compound, space group, theory, result
Ta5NiGe2, "I4/mcm, #140", r2SCAN, cell volume per atom 16.0 A^3/atom
Ba2CuSi2O7, "P-42_1m, #113", r2SCAN, computed Eg^dir 1.58 eV